Relaxed structures from a DFT study of Ge on Al's site next to Si on Al's site in Al2O3 (R-3c)

They can include metastable forms and reference structures, such as a clean host or a free molecule. Learned potentials proposed many of the starting structures, and made any amorphous part.

A periodic cell (Al74GeO114Si), relaxed in DD-r2SCAN (32.2% exact exchange):
190
Lattice="4.7188 10.8976 -4.2966 7.0782 -9.5354 -4.2966 -11.797 -1.3622 -4.2966" pbc="T T T"
O -0.726 -1.473 -11.803
O 1.635 0.114 -11.826
O -0.91 1.367 -11.828
Al -0.003 0.005 -10.986
Al 0.012 -2.718 -10.496
Al -2.362 1.361 -10.509
Al 2.359 1.362 -10.518
O -1.633 -5.328 -9.666
O -3.806 -4.071 -9.653
O 0.917 -4.084 -9.662
O -1.626 -2.827 -9.668
O 3.083 -2.838 -9.679
O -3.983 -1.247 -9.678
O 0.737 -1.237 -9.654
O 5.434 -1.248 -9.676
O -1.439 0.004 -9.676
O 3.269 0.001 -9.679
O -3.991 1.254 -9.673
O 0.725 1.255 -9.679
O 5.421 1.257 -9.654
O -1.64 2.834 -9.679
O 3.083 2.83 -9.679
O -3.804 4.08 -9.668
O 0.919 4.066 -9.654
O -1.637 5.334 -9.662
Al 2.379 -1.366 -8.851
Al -0.014 2.708 -8.851
Al 4.711 2.743 -8.851
Al -4.73 -5.43 -8.816
Al 0.002 -5.448 -8.832
Al -2.35 -1.357 -8.832
Al 7.068 -1.357 -8.832
Al -4.712 2.719 -8.828
Al -2.361 6.808 -8.832
Al -4.716 -8.16 -8.355
Al -2.355 -4.089 -8.356
Al 2.354 -4.08 -8.36
Al 0.01 0.014 -8.356
Al 4.7 0.002 -8.356
Al 9.437 0.005 -8.356
Al -2.352 4.088 -8.36
Al 2.366 4.07 -8.356
Al -4.733 8.169 -8.355
Al -4.711 -0.012 -8.349
O 3.801 -1.38 -7.553
O -0.737 1.484 -7.553
O 4.013 3.982 -7.553
O -0.917 -9.539 -7.529
O -3.079 -8.284 -7.529
O -5.447 -6.703 -7.503
O -0.722 -6.707 -7.531
O -3.273 -5.446 -7.506
O 1.446 -5.445 -7.523
O -5.447 -4.207 -7.515
O -0.717 -4.2 -7.524
O 3.975 -4.185 -7.517
O -3.054 -2.62 -7.515
O 1.631 -2.587 -7.534
O 6.35 -2.603 -7.522
O -5.546 -1.425 -7.536
O -0.898 -1.351 -7.523
O 8.513 -1.334 -7.515
O -7.472 -0.115 -7.494
O -3.071 -0.112 -7.522
O 6.337 -0.102 -7.523
O 1.671 -0.021 -7.492
O -5.391 1.49 -7.512
O 3.901 1.458 -7.492
O 8.713 1.479 -7.524
O 1.505 2.649 -7.492
O -3.254 2.736 -7.517
O 6.143 2.706 -7.534
O -5.441 3.976 -7.52
O -0.698 3.967 -7.534
O 8.71 3.975 -7.523
O 1.637 5.539 -7.523
O -7.791 5.559 -7.515
O -3.08 5.556 -7.523
O -5.629 6.808 -7.503
O -0.92 6.807 -7.524
O -3.089 8.064 -7.531
Al -7.084 -6.812 -6.686
Al -2.355 -6.812 -6.689
Al 2.36 -6.807 -6.686
Al -4.686 -2.751 -6.684
Al -0.005 -2.726 -6.683
Al 4.718 -2.72 -6.689
Al 9.443 -2.682 -6.684
Al -7.02 1.397 -6.667
Al -2.356 1.36 -6.689
Al 7.081 1.359 -6.683
Al -4.716 5.445 -6.686
Al 4.714 5.446 -6.689
Al 0 5.453 -6.683
Al -2.363 9.531 -6.689
Si 2.359 1.362 -6.566
Al 2.346 -9.528 -6.2
Al -4.72 -5.464 -6.2
Al 0 -5.446 -6.212
Al 4.699 -5.429 -6.208
Al -7.016 -1.358 -6.208
Al -2.355 -1.365 -6.206
Al 2.36 -1.377 -6.225
Al 7.077 -1.357 -6.206
Al -4.693 2.731 -6.208
Al -0.014 2.731 -6.225
Al 4.73 2.733 -6.225
Al -9.474 2.776 -6.208
Al -2.358 6.809 -6.212
Al 2.354 6.808 -6.206
Al 7.07 6.784 -6.208
O 3.123 0.116 -5.511
O 0.898 1.323 -5.511
O 3.056 2.646 -5.511
O 3.078 -8.061 -5.365
O 0.915 -6.808 -5.382
O 5.619 -6.804 -5.375
O -1.637 -5.567 -5.379
O 3.076 -5.558 -5.371
O -8.716 -3.991 -5.375
O -3.995 -3.99 -5.371
O 0.721 -3.982 -5.376
O 5.432 -3.967 -5.367
O -6.158 -2.733 -5.369
O -1.449 -2.738 -5.381
O 3.264 -2.722 -5.373
O -8.714 -1.467 -5.412
O -3.982 -1.481 -5.356
O 0.718 -1.49 -5.394
O 5.437 -1.471 -5.382
O -1.634 0.112 -5.382
O -8.53 1.36 -5.412
O -3.792 1.365 -5.367
O 5.649 1.366 -5.394
O -6.343 2.621 -5.375
O -1.631 2.62 -5.373
O -3.992 4.201 -5.371
O 0.71 4.209 -5.394
O 5.443 4.188 -5.373
O 3.273 5.444 -5.382
O -1.451 5.452 -5.376
O 0.712 6.71 -5.381
O 5.437 6.687 -5.367
O 3.068 8.275 -5.356
O 0.901 9.541 -5.371
O 7.779 -5.533 -5.323
O -6.323 0.116 -5.324
Al -9.438 0 -4.555
Al 0.002 -0.021 -4.556
Al 4.735 0.013 -4.556
Al 2.339 4.095 -4.556
Al 4.716 -8.171 -4.535
Al -2.36 -4.098 -4.535
Al 2.351 -4.091 -4.532
Al -4.698 0 -4.519
Al -2.359 4.095 -4.532
Al 4.708 8.154 -4.519
Al 2.356 -6.819 -4.063
Al -4.724 -2.728 -4.059
Al -0.015 -2.726 -4.052
Al 4.713 -2.717 -4.063
Al -7.069 1.352 -4.058
Al -2.35 1.363 -4.063
Al 4.714 5.44 -4.063
Al 0.005 5.462 -4.052
Ge 2.359 1.362 -3.655
O 1.636 -5.362 -3.22
O -0.922 -4.096 -3.226
O 3.804 -4.088 -3.223
O -3.102 -2.858 -3.218
O 1.626 -2.888 -3.216
O -5.44 -1.254 -3.21
O -0.821 -1.296 -3.239
O 3.981 -1.234 -3.249
O 1.277 -0.284 -3.198
O -3.28 0.009 -3.218
O -5.442 1.257 -3.206
O -0.701 1.255 -3.249
O -3.083 2.835 -3.223
O 1.475 3.122 -3.198
O -0.955 4.122 -3.216
O 3.796 4.065 -3.249
O 1.647 5.445 -3.239
Al -2.399 -1.379 -2.388
Al 2.36 -1.431 -2.37
Al -0.06 2.758 -2.37
Al -0.028 -0.057 -1.911
O -1.648 -0.113 -1.072
O 0.726 1.468 -1.115
O 0.902 -1.394 -1.027

A periodic cell (Al74GeO114Si, charge -2), relaxed in DD-r2SCAN (32.2% exact exchange):
190
Lattice="4.7188 10.8976 -4.2966 7.0782 -9.5354 -4.2966 -11.797 -1.3622 -4.2966" pbc="T T T"
O -0.732 -1.465 -11.814
O 1.577 0.067 -11.813
O -0.915 1.362 -11.812
Al -0.005 -0.008 -10.972
Al 0.006 -2.739 -10.494
Al 2.388 1.35 -10.478
Al -2.34 1.361 -10.52
O -1.645 -5.319 -9.66
O -3.811 -4.079 -9.659
O 0.909 -4.106 -9.654
O -1.633 -2.834 -9.673
O 3.074 -2.84 -9.664
O -3.946 -1.281 -9.673
O 0.714 -1.268 -9.658
O 5.434 -1.256 -9.662
O -1.436 -0.001 -9.669
O -3.962 1.239 -9.719
O 0.726 1.239 -9.658
O -1.618 2.838 -9.677
O -3.773 4.107 -9.674
O 0.914 4.094 -9.662
O -1.622 5.347 -9.666
O 3.259 -0.022 -9.614
O 5.437 1.246 -9.633
O 3.078 2.841 -9.633
Al -4.636 2.735 -8.866
Al -4.715 -5.446 -8.824
Al -2.321 -1.379 -8.825
Al 2.352 -1.373 -8.826
Al 7.069 -1.349 -8.842
Al 0.015 2.725 -8.842
Al 4.718 2.724 -8.789
Al -2.364 6.813 -8.824
Al -0.02 -5.474 -8.719
Al -4.639 -0.061 -8.403
Al 0 0.003 -8.357
Al 4.709 -0.001 -8.358
Al 9.434 -0.001 -8.357
Al -2.318 4.117 -8.358
Al 2.362 4.095 -8.358
Al -4.708 -8.177 -8.349
Al -2.356 -4.092 -8.344
Al 2.35 -4.095 -8.349
Al -4.717 8.179 -8.344
Ge -7.079 1.362 -7.805
O -5.109 1.473 -7.569
O -1.028 -9.645 -7.454
O -3.122 -8.288 -7.474
O -5.442 -6.7 -7.521
O -0.761 -6.548 -7.454
O -3.285 -5.445 -7.512
O 1.461 -5.412 -7.474
O -5.438 -4.201 -7.519
O 3.996 -4.198 -7.521
O -0.731 -4.125 -7.516
O -3.085 -2.616 -7.51
O 1.636 -2.614 -7.515
O 6.335 -2.607 -7.52
O -5.642 -1.365 -7.527
O -0.904 -1.358 -7.518
O 3.803 -1.376 -7.512
O 8.522 -1.365 -7.524
O -3.037 -0.133 -7.529
O 1.62 -0.119 -7.523
O 6.369 -0.128 -7.536
O -0.725 1.474 -7.524
O 3.999 1.466 -7.495
O 8.729 1.462 -7.523
O 1.423 2.72 -7.536
O 6.167 2.731 -7.495
O -3.181 2.781 -7.514
O -5.435 3.97 -7.527
O -0.707 3.99 -7.52
O 3.988 3.976 -7.495
O 8.727 3.982 -7.512
O -7.805 5.609 -7.529
O -3.081 5.564 -7.519
O 1.625 5.567 -7.512
O -5.631 6.809 -7.51
O -0.915 6.811 -7.521
O -3.081 8.051 -7.512
Al -7.066 -6.814 -6.683
Al -2.317 -6.828 -6.703
Al 2.323 -6.84 -6.703
Al -4.722 -2.722 -6.673
Al -0.005 -2.717 -6.675
Al 4.71 -2.734 -6.683
Al 9.435 -2.715 -6.681
Al -2.351 1.359 -6.681
Al 2.352 1.359 -6.72
Al 7.084 1.358 -6.72
Al -4.72 5.445 -6.673
Al -0.005 5.461 -6.683
Al 4.719 5.456 -6.72
Al -2.367 9.58 -6.703
Al 2.355 -9.504 -6.181
Al -4.698 -5.451 -6.207
Al -0.026 -5.468 -6.181
Al 4.706 -5.466 -6.207
Al -7.106 -1.426 -6.235
Al -2.376 -1.361 -6.197
Al 2.348 -1.38 -6.223
Al 7.08 -1.367 -6.217
Al -4.651 2.732 -6.235
Al -0.006 2.724 -6.217
Al -9.479 2.78 -6.235
Al -2.369 6.83 -6.207
Al 2.349 6.829 -6.223
Al 7.08 6.816 -6.217
Al 4.718 2.724 -6.052
Si -7.079 1.362 -5.607
O 5.64 -6.815 -5.367
O 3.088 -5.563 -5.365
O 7.787 -5.547 -5.374
O -8.72 -3.985 -5.363
O -3.998 -3.968 -5.367
O 0.71 -3.973 -5.362
O 5.441 -3.994 -5.37
O -6.169 -2.742 -5.374
O -1.456 -2.71 -5.361
O 3.266 -2.743 -5.38
O -8.729 -1.49 -5.363
O -4.011 -1.46 -5.358
O 0.716 -1.481 -5.373
O 5.443 -1.511 -5.377
O -1.638 0.106 -5.376
O 3.053 0.086 -5.423
O 5.697 1.222 -5.443
O 0.862 1.332 -5.377
O -3.784 1.359 -5.363
O -1.627 2.615 -5.363
O 2.928 2.628 -5.443
O -3.98 4.202 -5.374
O 0.688 4.215 -5.377
O 5.53 4.323 -5.443
O -1.462 5.458 -5.37
O 3.266 5.485 -5.422
O 0.709 6.715 -5.38
O 5.441 6.759 -5.377
O 3.077 8.293 -5.373
O 0.922 9.545 -5.362
O 3.107 -8.064 -5.317
O 0.92 -6.811 -5.336
O -1.649 -5.537 -5.317
O -6.356 -0.042 -5.264
O -8.656 1.438 -5.264
O -6.224 2.69 -5.264
Al 4.685 -0.078 -4.569
Al 2.308 4.154 -4.569
Al 4.731 -8.174 -4.529
Al -2.365 -4.075 -4.529
Al 2.351 -4.1 -4.545
Al -0.034 -0.026 -4.529
Al -2.36 4.081 -4.527
Al 4.713 8.215 -4.529
Al -9.407 -0.004 -4.423
Al -4.732 0.029 -4.423
Al 2.364 -6.818 -4.061
Al 4.724 -2.776 -4.061
Al -4.722 -2.713 -4.053
Al 0.002 -2.727 -4.061
Al 2.266 1.323 -4.106
Al -0.048 5.469 -4.061
Al 4.731 5.549 -4.106
Al -2.367 1.361 -4.048
O 3.829 0.963 -3.272
O 3.637 4.375 -3.272
O 1.644 -5.318 -3.24
O -0.913 -4.068 -3.227
O 3.808 -4.108 -3.224
O -3.083 -2.835 -3.219
O 1.639 -2.834 -3.227
O 3.999 -1.361 -3.217
O -5.418 -1.284 -3.177
O -0.725 -1.263 -3.221
O -3.207 -0.03 -3.22
O 1.403 -0.028 -3.233
O -5.291 1.207 -3.157
O -0.723 1.255 -3.213
O -3.073 2.842 -3.215
O 1.638 2.844 -3.23
O -0.92 4.085 -3.222
O 1.54 5.39 -3.217
Al -2.352 -1.362 -2.379
Al 2.352 -1.368 -2.385
Al 0.003 2.726 -2.376
Al 0.009 0.013 -1.901
O 0.911 -1.359 -1.079
O -1.619 -0.109 -1.065
O 0.741 1.478 -1.061

A periodic cell (Al74GeO114Si, charge +2), relaxed in r2SCAN:
190
Lattice="4.7594 10.9914 -4.332 7.1392 -9.6175 -4.332 -11.8986 -1.3739 -4.332" pbc="T T T"
O -0.731 -1.492 -11.911
O 1.648 0.117 -11.916
O -0.923 1.363 -11.909
Al -0.002 -0.009 -11.067
Al 0.006 -2.751 -10.587
Al -2.383 1.37 -10.582
Al 2.375 1.374 -10.584
O -1.67 -5.481 -9.796
O -3.823 -4.128 -9.751
O 3.301 0.003 -9.751
O 5.486 1.264 -9.753
O -1.649 2.858 -9.75
O 0.923 4.122 -9.751
O -1.648 5.38 -9.753
O 0.913 -4.131 -9.747
O -1.649 -2.893 -9.74
O 3.106 -2.862 -9.746
O -4.032 -1.268 -9.745
O 0.728 -1.265 -9.747
O 5.488 -1.264 -9.746
O -1.459 -0.006 -9.744
O -4.036 1.262 -9.744
O 0.728 1.262 -9.744
O 3.108 2.859 -9.748
O -3.839 4.12 -9.745
Al -4.75 -5.488 -8.904
Al 0.01 -5.502 -8.894
Al -2.381 -1.376 -8.906
Al 2.38 -1.376 -8.915
Al 7.139 -1.375 -8.909
Al -0.002 2.749 -8.914
Al 4.761 2.748 -8.914
Al -4.759 2.75 -8.904
Al -2.379 6.862 -8.901
Al -4.765 -8.272 -8.391
Al -2.401 -4.105 -8.398
Al 2.38 -4.123 -8.42
Al -4.752 0.007 -8.423
Al -0.008 -0.005 -8.424
Al 4.766 -0.005 -8.429
Al 9.517 0.002 -8.422
Al -2.382 4.121 -8.424
Al 2.381 4.129 -8.426
Al -4.759 8.244 -8.411
O -0.93 -9.6 -7.606
O -3.111 -8.351 -7.59
O -5.468 -6.761 -7.605
O -0.732 -6.763 -7.587
O -3.296 -5.497 -7.591
O 1.456 -5.499 -7.579
O -5.484 -4.232 -7.582
O -0.742 -4.248 -7.601
O 4.034 -4.233 -7.579
O -3.119 -2.63 -7.579
O 1.646 -2.639 -7.581
O 6.417 -2.643 -7.577
O -5.696 -1.359 -7.572
O -0.927 -1.38 -7.584
O 3.834 -1.367 -7.572
O 8.599 -1.38 -7.583
O -3.11 -0.11 -7.581
O 1.647 -0.114 -7.579
O 6.412 -0.115 -7.581
O -5.497 1.487 -7.579
O -0.721 1.483 -7.568
O 4.034 1.485 -7.581
O 8.79 1.483 -7.578
O -3.304 2.747 -7.579
O 6.218 2.747 -7.577
O 1.458 2.752 -7.577
O -5.497 4.006 -7.574
O -0.727 4.011 -7.58
O 4.025 4.005 -7.566
O 8.796 4.01 -7.583
O -7.876 5.599 -7.577
O -3.108 5.607 -7.582
O 1.651 5.607 -7.576
O -5.685 6.868 -7.583
O -0.921 6.873 -7.577
O -3.11 8.137 -7.583
Al 2.381 1.371 -6.808
Al -7.133 -6.871 -6.744
Al -2.38 -6.869 -6.737
Al 2.387 -6.866 -6.731
Al -0.009 -2.755 -6.746
Al -4.764 -2.747 -6.733
Al 4.762 -2.748 -6.742
Al 9.52 -2.723 -6.738
Al -7.112 1.391 -6.717
Al -2.384 1.373 -6.742
Al 7.145 1.368 -6.743
Al -4.758 5.495 -6.74
Al -0.002 5.503 -6.747
Al 4.761 5.5 -6.745
Al -2.381 9.621 -6.746
Al 2.384 -9.618 -6.251
Al -4.757 -5.492 -6.252
Al 4.754 -5.486 -6.253
Al -2.389 -1.374 -6.258
Al 2.37 -1.396 -6.267
Al 7.144 -1.375 -6.262
Al 4.786 2.747 -6.27
Si -9.504 2.771 -6.283
Al -4.75 2.753 -6.253
Al -0.018 2.763 -6.27
Al -2.382 6.87 -6.254
Al 2.38 6.883 -6.264
Al 7.142 6.863 -6.254
Al 0.003 -5.499 -6.248
Al -7.135 -1.395 -6.233
O 7.978 -5.583 -5.483
O -8.679 1.449 -5.482
O 3.112 -8.129 -5.412
O 0.922 -6.87 -5.412
O 5.71 -6.851 -5.406
O -1.65 -5.607 -5.416
O 3.111 -5.605 -5.412
O -8.789 -4.006 -5.415
O -4.029 -4.009 -5.415
O 0.727 -4.008 -5.419
O 5.504 -4.015 -5.416
O -6.218 -2.753 -5.412
O -1.458 -2.746 -5.418
O 3.307 -2.746 -5.413
O -8.793 -1.466 -5.426
O -4.041 -1.482 -5.417
O 0.73 -1.479 -5.413
O 5.498 -1.495 -5.416
O -6.45 0.128 -5.415
O -1.66 0.111 -5.417
O 3.12 0.125 -5.409
O -3.844 1.374 -5.413
O 0.932 1.372 -5.394
O 5.677 1.37 -5.412
O -6.418 2.63 -5.411
O -1.65 2.634 -5.411
O 3.098 2.641 -5.403
O -4.033 4.233 -5.411
O 0.729 4.227 -5.407
O 5.469 4.229 -5.392
O -1.456 5.492 -5.413
O 3.302 5.507 -5.408
O 0.741 6.743 -5.394
O 5.487 6.76 -5.413
O 3.112 8.361 -5.418
O 0.922 9.615 -5.415
Al 4.754 -8.241 -4.565
Al -2.38 -4.12 -4.576
Al 2.381 -4.122 -4.573
Al -9.531 0.004 -4.566
Al -4.761 0 -4.572
Al -0.041 -0.026 -4.579
Al 4.806 -0.026 -4.58
Al -2.386 4.12 -4.574
Al 2.374 4.163 -4.624
Al 4.76 8.251 -4.577
Al 2.382 -6.869 -4.086
Al 0.003 -2.756 -4.091
Al 4.762 -2.757 -4.088
Al -4.759 -2.746 -4.086
Al -7.112 1.386 -4.054
Al -2.389 1.376 -4.09
Ge 2.388 1.366 -4.104
Al -0.024 5.493 -4.094
Al 4.768 5.516 -4.093
O -5.493 -1.255 -3.256
O 4.033 -1.249 -3.252
O 1.48 0.007 -3.26
O -0.72 1.257 -3.252
O 4.019 1.292 -3.259
O 1.65 -5.386 -3.245
O -0.922 -4.122 -3.249
O 3.841 -4.123 -3.248
O -3.109 -2.858 -3.248
O 1.653 -2.857 -3.249
O -0.715 -1.256 -3.246
O -3.299 0 -3.249
O -5.478 1.266 -3.245
O -3.1 2.861 -3.241
O 1.657 2.874 -3.236
O -0.912 4.117 -3.244
O 3.78 4.122 -3.206
O 1.673 5.329 -3.204
Al -2.384 -1.373 -2.408
Al 2.395 -1.398 -2.39
Al -0.037 2.737 -2.394
Al -0.022 -0.001 -1.902
O 0.926 -1.363 -1.091
O -1.657 -0.104 -1.079
O 0.727 1.493 -1.091
